| Compound | Theory | Remark | Migration energy of the Ti–vacancy pair on Ru sites along [1$\bar{2}$10] [eV] | Migration energy of the Ti–vacancy pair on Ru sites along [10$\bar{1}$$\bar{1}$] [eV] | Ti interstitial(cy) migration barrier along [1$\bar{2}$10] [eV] |
|---|---|---|---|---|---|
| boundary diffusion of Ti in hcp Ru along the (10$\bar{1}$2)[1$\bar{2}$10] symmetric tilt boundary | DFT (r2SCAN) | this method missed its lab check | 2.23 | 2.71 | 0.67 |